DFT results

| Compound | Space group | Case | Theory | Result |
|---|---|---|---|---|
| TaHfSe4 | P-6m2, #187 | As replacing Se (As_{Se}) (next to 3 Hf), 1/16 substitution | DFT-PBE | density of states within about 0.4 eV of the Fermi level 0.531 states/eV per atom |
| FePTe3 | C2/m, #12 | - | rev-vdW-DF2 | mean spacing of the layers 6.177 Å |
| Pt | - | (001) facet, 9.9 Å thick film | WC+SOC | density of states within about 0.2 eV of the Fermi level 1.725 states/eV per atom |
| SnSSe | P3m1 | sheet, 2 layers | PBE+D3(BJ) | mean distance to the nearest neighbour 2.644 Å; height between the outermost atoms 8.949 Å; mean spacing of the layers 5.814 Å |